Simulation summary

- monoclinic RbLiH2Br2Cl2 (C2), +2.4% uniaxial strain parallel to [010]: r²SCAN hole effective mass m_h* harmonically averaged over directions 1.593 mₑ